Simulation summary

| Crystal | Symmetry | Method | Computed energy band gap [eV] |
|---|---|---|---|
| orthorhombic thallium indium bromide TlIn₃Br₄ | Cmmm | DD-RSH-CAM | 2.1 |